Calculated properties

DFT-r2SCAN run on Mn at the Mo(110)/β-Si3N4(0001) coincidence interface, substituting for Mo 1.2 Å from the interface plane, one solute atom per 1.05 nm², matched at 15:2 surface cells, rotated by 19.5°, Si3N4 strained by 3.6% and 1.5% (remark: not checked against measurements; an idealized interface, with no sites tried inside the Si3N4) finished: E_seg vs. substitutional solute in bulk Mo (E_seg < 0: segregation favored) = -0.67 eV
DFT-r2SCAN run on SiO2 (P3121), α-quartz structure, in biaxial tension in (11-20), equal strains in the plane, free along its normal finished: volume strain ε_V at 6.5% in-plane biaxial strain = 12.3 %, volume strain ε_V at 7% in-plane biaxial strain = 12.8 %, volume strain ε_V at 8% in-plane biaxial strain = 13.8 %, volume strain ε_V at 10% in-plane biaxial strain = 15.7 %, volume strain ε_V at 12% in-plane biaxial strain = 17.5 %, volume strain ε_V at 14% in-plane biaxial strain = 19.1 %
LAK on r2SCAN geometries run on InGaZnO4 (R3m) with Sn on 6.25% of the Ga sites (7.7×10²⁰ cm⁻³), crystal with Ga and Zn in separate layers, periodic array of neutral dopants, at the undoped r2SCAN lattice, no spin-orbit coupling (remark: not checked against measurements) finished: free-electron density normalized to the dopant density (n/N_dop) = 1
PBEsol ΔSCF on HSE06 geometries run on amorphous SiO2 on rutile SnO2(101), O atom (bonded to 2 Sn at 1.95 to 1.97 Å with an angle of 134°; 3.1 Å into the rutile SnO2 from the interface) in a stack (remark: atoms' shifts narrowly missed their lab check; one small model of the interface) finished: core-level O 1s binding-energy shift (relative to the mean line inside the rutile SnO2) = -1.24 eV, initial-state part of the O 1s shift (relative to the mean line inside the rutile SnO2) = -1.24 eV, final-state (screening) part of the O 1s shift (relative to the mean line inside the rutile SnO2) = 0.00 eV
transition-state theory on rev-vdW-DF2//r2SCAN+rVV10 run on Ru(0001) (clean surface), reaction Ru(EtCp)2 → C14H17Ru* + H* (by C-H scission; Ru(EtCp)2 = bis(ethylcyclopentadienyl)ruthenium) at a full inhibitor layer of methoxytrimethylsilane (bound by SiMe3(OMe) → SiC4H11O* + ½ H2; 2.5 per nm²), 1.57 nm² cell, gas at 10 Pa (remark: not checked against measurements; an unconfirmed saddle; assumes that the H is carried off; with estimated vibrations) finished: log10 of the net rate per site in s⁻¹ at 150 °C, ignoring competing reactions = -8.7, log10 of the net rate per site in s⁻¹ at 250 °C, ignoring competing reactions = -7.3, log10 of the net rate per site in s⁻¹ at 350 °C, ignoring competing reactions = -6.4
LAK on r2SCAN geometries run on amorphous In-Ga oxide (In:Ga = 1:2), O atom (neighbours Ga at 1.89 Å (which has 4 O), Ga at 1.95 Å (3 O), In at 2.16 Å (5 O), In at 2.28 Å (7 O); 3.01 Å from the defect) at an O vacancy holding one H (charge 0; as H on metal; the missing O was bonded to 2 Ga; nearest metals Ga at 1.6 Å, Ga at 1.9 Å, Ga at 2.6 Å, In at 3.2 Å and Ga at 3.5 Å) (remark: not checked against measurements; a learned potential made the glass; it may ionize in a larger cell; this form is never the stable one in HSE06) finished: isotropic hyperfine interaction constant of the ¹⁷O nucleus = -67.1 MHz, smallest-magnitude principal component of the oxygen-17 hyperfine interaction = -60.6 MHz, intermediate-magnitude ¹⁷O A-tensor principal component = -60.7 MHz, largest-magnitude ¹⁷O A-tensor principal component = -80.0 MHz
PBEsol on r2SCAN geometries run on o-Hf0.5Zr0.5O2 layer with TiN(111) contacts on both sides and a surplus of 5.6 O atoms per nm², F on O's site (1.3 Å outside the electrode's outer plane that the polarization points away from; nearest its centre are F at 0.0 Å, Zr at 2.2 Å and Ti at 2.3 Å) in a stack (remark: atoms' shifts narrowly missed their lab check; one small model of the interface; the oxide has a head-to-head domain wall) finished: defect-induced initial-state Zr 3d CLS of a single atom at 2.2 Å from the centre of the defect = 0.20 eV, defect-induced initial-state Ti 2p binding-energy shift averaged over 2 atoms 2.3 Å from the defect center = -0.18 eV, defect-induced initial-state Ti 2p CLS of a single atom at 2.4 Å from the centre of the defect = -0.26 eV, defect-induced initial-state O 1s binding-energy shift averaged over 2 atoms 2.8 Å from the defect center = 0.05 eV, defect-induced initial-state N 1s CLS of a single atom at 2.9 Å from the centre of the defect = 0.03 eV, defect-induced initial-state O 1s binding-energy shift averaged over 3 atoms 2.9 Å from the defect center = 0.08 eV
a collision-limit estimate on r2SCAN-D4//PBE0-D3(BJ) run on gas-phase reaction [AlI3]2 → 2 AlI3 (remark: not checked against measurements) finished: log10 of the upper-bound first-order rate constant (s⁻¹) in the high-pressure limit at 200 °C = 8.2, log10 of the upper-bound first-order rate constant (s⁻¹) in the high-pressure limit at 300 °C = 10.1, log10 of the upper-bound first-order rate constant (s⁻¹) in the high-pressure limit at 400 °C = 11.5
transition-state theory on rev-vdW-DF2//r2SCAN+rVV10 run on W(110) (clean surface), reaction Mo(CO)6 → Mo(CO)5* + CO* at a full inhibitor layer of methanethiol (bound by MeSH → CH3S* + ½ H2; 8.1 per nm²), 1.48 nm² cell, gas at 10 Pa (remark: not checked against measurements; a higher saddle may lie on the way; from a constrained structure, not a true saddle; other bonds change too; the inhibitors move aside, over an unknown barrier; the product can fall back, so it assumes a further step that takes 1 s; the top may be a constrained point on the way into the layer; with estimated vibrations) finished: log10 of the net rate per site in s⁻¹ at 150 °C, ignoring competing reactions = -37.3, log10 of the net rate per site in s⁻¹ at 250 °C, ignoring competing reactions = -30.8, log10 of the net rate per site in s⁻¹ at 350 °C, ignoring competing reactions = -27.8
PBE0-D3(BJ)//ωB97X-D3(BJ) run on Cl⁻ + Ir channel in DEA to gaseous IrCl (remark: not checked against measurements) finished: thermochemical reaction threshold ΔE(0 K) = -0.03 eV
PBE0-D3(BJ) on r2SCAN+rVV10 geometries run on FSG (SiOF) with 7 at.% F (modeled as Si36F8O68), reaction Si-F + NH3 → Si-NH2 + HF of one molecule with one Si-F bond, mean over 3 typical bonds (remark: the same calculation in r2SCAN+rVV10 missed its lab check on reaction energies; the glass is a bond-switching model) finished: reaction energy ΔE (from the isolated molecule and bare glass, byproduct released as gas, negative if favorable) = 0.68 eV
transition-state theory on optB88-vdW//r2SCAN+rVV10 run on Cu(111) (clean surface), TiBr4 adsorbed, 0.88 nm² cell, gas at 10 Pa (remark: not checked against measurements) finished: log₁₀ of the equilibrium fractional surface coverage of the undissociated molecule at 250 °C, reactions excluded = -1.1
LAK on r2SCAN geometries run on amorphous In-Ga-Zn oxide (In:Ga:Zn = 3:1:1), O atom (bonded to 2 In and 1 Ga; 3.68 Å from the defect) at interstitial H (charge -1; as a hydroxyl; nearest metals In at 2.5 Å, In at 2.6 Å, In at 2.7 Å, Zn at 2.8 Å and In at 2.8 Å) (remark: such values missed their lab check; a learned potential made the glass; metals trap two of the electrons, and in HSE06 such forms are almost never as stable as charge +1; includes a lasting rearrangement of the glass; the sign means little, as η is near 1) finished: C_Q (e²qQ/h) of ¹⁷O = -3.17 MHz
DD-r2SCAN run on 3C-carborundum (F-43m, #216), B_{Si}-O_{C} associate, in its lowest form at each charge (remark: not checked against measurements) finished: min eig(P_ij), elastic dipole tensor, q = +1, E_F − E_VBM = 0 (positive for expansion) = -16.4 eV, middle of the three eigenvalues of the elastic dipole P, charge state q = +1, Fermi level pinned at the VBM, P > 0 for expansion = -16.4 eV, largest principal elastic dipole component, q = +1, Fermi level referenced to and set at the VBM (positive sign for lattice dilation) = 3.4 eV
DFT-PBEsol run on diamond (carbon), point defect Ni_{C}, charge -1, 3 unpaired electrons (remark: its small supercell probably lowers the symmetry; from a small supercell, whose images affect the defect strongly) finished: on-site spring constant k_min of nickel in the most compliant direction = 35.4 eV/Å², Ni self-force constant in the principal direction of intermediate stiffness = 35.4 eV/Å², on-site force constant of Ni along the stiffest direction = 35.6 eV/Å²
RPBE at r2SCAN's lattice run on monoclinic hafnium(IV) oxide, point defect F_{O}, charge -1, at a 3-fold site of O, C1 symmetry, atom: the defect's F, with 3 Hf and 2 O as neighbours finished: Einstein frequency along the stiffest axis (all other atoms fixed) = 444 cm⁻¹
r2SCAN on HSE06 geometries run on elemental silicon-I, point defect Mn_{Si}, charge 0, spin 3/2, about C3v symmetry, nucleus: Mn with 4 Si at 2.42 to 2.48 Å, part of the defect and with the most spin (remark: may be spin-contaminated) finished: local spin population from Voronoi analysis = 3.866 electrons
B2GP-PLYP-D3(BJ)//ωB97X-D3(BJ) run on gaseous AsS⁻, triplet, anion of: arsenic monosulfide (remark: the singlet is spin-contaminated, so the true gap is probably about twice this) finished: electronic energy difference (singlet minus triplet) = 0.23 eV
r2SCAN+rVV10//rev-vdW-DF2 run on reaction Ir(cod)(Cp)* → Ir(cyclo[CCHCHCHCH])(cod)* + H* on Ir(111), cod: 1,5-cyclooctadiene (remark: this method puts whole depositions too far uphill) finished: Δ_rE for separately adsorbed species = -3.14 eV
optB88-vdW//rev-vdW-DF2 run on N₂H₄(ads) → 2 NH₂(ads) on Mo(110) with 8.9 preadsorbed Cl atoms per nm², surface cell area 1.12 nm² (remark: the same calculation in rev-vdW-DF2 missed its lab check on clean surfaces' barriers; the layer rearranges into a higher form than its reference, and a lower one may exist) finished: E_TS − E_IS, with the adsorbed reactant as initial state = 0.72 eV, E_TS − E(separately adsorbed products) = 2.47 eV, transition-state destabilization relative to the clean surface, both energies referenced to the gas (positive = less stable) = 1.70 eV
r2SCAN-D4//PBE0-D3(BJ) run on the gas-phase reaction SiF3(hmds) → SiF3 + hmds, hmds: bis(trimethylsilyl)amido (remark: not checked against measurements) finished: BDE at 298 K = 488.4 kJ mol⁻¹
DFT-HSE06 run on (O2)_N in free-standing monolayer h-BN (remark: a lower bound, as the guest's own compounds aren't counted; not checked against measurements) finished: defect formation energy in the neutral charge state, B-rich limit, O2 gas as the O reservoir = -3.89 eV, defect formation energy in the neutral charge state, N-rich limit, O2 gas as the O reservoir = -1.22 eV
PBEsol + Boltzmann transport with a constant relaxation time run on La3Sn4 (Cmcm, #63), r2SCAN structure, axes a < b < c (remark: the same calculation in r2SCAN missed its lab check on Hall coefficients for a constant mean free path) finished: ordinary Hall coefficient R_0 at 295 K in a weak field parallel to a (negative for electron-like carriers) = 10.7 ×10⁻¹⁰ m³/C, ordinary R_H at 295 K (H ∥ b, low-field limit, negative if electron-like) = 14.5 ×10⁻¹⁰ m³/C, low-field ordinary Hall coefficient R_H at 295 K for B ∥ c = 17.5 ×10⁻¹⁰ m³/C, ordinary Hall effect (OHE) coefficient averaged over orientations at 295 K (weak field, negative for electrons) = 14.3 ×10⁻¹⁰ m³/C
rev-vdW-DF2 run on pristine α-Al2O3(0001), ordered monolayer of the amine C18H39N (R-NH2 → RNH2*, R = octadecyl), 2.56 molecules per nm², 1 per cell (remark: this kind of calculation missed its lab check) finished: monolayer height, measured from the uncoated surface's highest atom to the molecules' highest atom with H omitted = 12.3 Å
PBEsol on r2SCAN+rVV10 geometries run on rutile TiO2 with 2 Al for Ti and 1 O vacancy in 8 formula units, lowest arrangement found, (110) film at +2% biaxial strain, space group Cm, the ideal rutile cell's axes a ≤ b (remark: not checked against measurements) finished: ⟨Z*_aa⟩ of Al = 3.47 e, average Born effective charge of Al along the b axis = 3.47 e, site-averaged BEC of Al along c = 3.56 e, ⟨Z*_aa⟩ of Ti = 5.27 e, average Born effective charge of Ti along the b axis = 5.27 e, site-averaged BEC of Ti along c = 6.19 e
PBE0-D3(BJ)//ωB97X-D3(BJ) run on gas-phase dissociative electron attachment e⁻ + SnMe(vinyl) → Sn(vinyl)⁻ + CH3 (remark: not checked against measurements) finished: thermochemical reaction threshold ΔE(0 K) = 1.21 eV
r2SCAN + harmonic transition-state theory run on vacant O site near the boundary between HfO2/SiO2 and a Si0.75Ge0.25(001) layer constrained to the in-plane Si lattice constant, 2.6 Å into the amorphous SiO2 from interface 1, the upper (001) face of Si0.75Ge0.25 against SiO2, total charge +1, reaction: among the atoms of Si-H-Si, a step that breaks Si-H and forms O-H (remark: one path at one site in one model; a more direct path may be much lower; only H's modes are counted, with one too many at the saddle; no tunnelling; not checked against measurements) finished: k_H/k_D for the forward reaction at 125 °C = 1.4, k_H/k_D for the forward reaction at 400 °C = 1.2, hydrogen-to-deuterium isotope effect on the backward reaction rate at 125 °C = 2.7, hydrogen-to-deuterium isotope effect on the backward reaction rate at 400 °C = 1.7
RPBE ΔSCF on r2SCAN+rVV10 geometries run on clean TiN(100), surface Ti atom (bonded to 5 N, and to O of the adsorbate; 0.1 Å below the adsorbate-free surface's top heavy atom; one of 4 alike) beside intact adsorbed Mo(CO)6, coverage 0.86 per nm² (remark: its lab check passed, but had no case like this) finished: ΔBE(Ti 2p3/2) vs. the substrate peak = 0.16 eV
DFT-PBEsol run on polar orthorhombic (Pca21) ZrO2 with Sr on 3.12% of the cation sites and compensating vacancies on 1.56% of the O sites, clamped to the polar phase's (111) plane at +3% biaxial strain, in its own lowest orientation, one quasi-random Zr31SrO63 cell (remark: not checked against measurements) finished: shortest pseudocubic lattice parameter = 5.121 Å, pseudocubic lattice parameter b_pc, with a_pc ≤ b_pc ≤ c_pc = 5.138 Å, longest pseudocubic lattice parameter = 5.325 Å
rev-vdW-DF2 run on a single Cu adatom on bare monoclinic ZrO2(-111), unreacted with the surface (remark: the same calculation in r2SCAN+rVV10 missed its lab check) finished: energy released on adsorbing a free atom from vacuum (positive if exothermic) = 1.24 eV
DFT-PBEsol run on (La, Ta)-codoped t-ZrO2 (P42/nmc) with dopants on 6.25% and 6.25% of cation sites, respectively, stress-free, one quasi-random Zr28La2Ta2O64 cell (remark: not checked against measurements) finished: shortest pseudocubic lattice parameter = 5.098 Å, pseudocubic lattice parameter b_pc, with a_pc ≤ b_pc ≤ c_pc = 5.115 Å, longest pseudocubic lattice parameter = 5.207 Å
r2SCAN with semicore states run on a-In–Ga–Zn–O with cation ratio In:Ga:Zn = 10:1:1, In atom (bonded to 5 O at 2.08 to 2.19 Å), defect-free, quenched sample 1 (remark: such values missed their lab check, which had only other elements; a learned potential made the glass) finished: C_Q(¹¹⁵In) = 203 MHz